{"formula": "W", "sg": "Im-3m", "case": "ordered alloy with Rh on 1 of 16 W sites, neutral W15Rh cell of symmetry Pm-3m", "xc": "GGA-PBEsol", "mean lattice constant a (of the host's cell) [Å]": 3.147}
{"formula": "Mo", "sg": "Im-3m", "case": "ordered alloy with Sn on 1 of 16 Mo sites, neutral Mo15Sn cell of symmetry Pm-3m", "xc": "GGA-PBEsol", "mean lattice constant a (of the host's cell) [Å]": 3.148}
{"formula": "Ge", "sg": "Fd-3m", "case": "ordered In-for-Ge substitution (1 per 16 Ge sites), charge-neutral Ge15In cell with F-43m symmetry", "xc": "GGA-PBEsol", "mean lattice constant a (of the host's cell) [Å]": 5.733}
{"formula": "TiN", "sg": "Fm-3m", "case": "ordered alloy with Sc on 1 of 8 Ti sites, neutral Ti7ScN8 cell of symmetry Fm-3m", "xc": "r²SCAN", "mean lattice constant a (of the host's cell) [Å]": 4.260}
{"formula": "Ru", "sg": "P63/mmc", "case": "ordered Si-for-Ru substitution (1 per 16 Ru sites), charge-neutral Ru15Si cell with P-6m2 symmetry", "xc": "GGA-PBEsol", "mean lattice constant a (of the host's cell) [Å]": 2.689, "mean lattice constant c (of the host's cell) [Å]": 4.239}
{"formula": "AlN", "sg": "P63mc", "case": "ordered B-for-Al substitution (1 per 4 Al sites), Al3BN4 on the wurtzite lattice, uncharged Cm cell, B segregated into entire (0001) planes", "xc": "RPBE", "remark": "B has broken a bond, so the cell is no longer wurtzite", "mean lattice constant a (of the host's cell) [Å]": 3.151, "mean lattice constant b (of the host's cell) [Å]": 2.905, "mean lattice constant c (of the host's cell) [Å]": 4.923, "mean cell angle β (of the host's cell) [degrees]": 85.37, "mean cell angle γ (of the host's cell) [degrees]": 117.45}
{"formula": "InP", "sg": "F-43m", "case": "ordered alloy with Sn on 1 of 8 In sites, neutral In7SnP8 cell of symmetry F-43m", "xc": "r²SCAN", "mean lattice constant a (of the host's cell) [Å]": 5.942}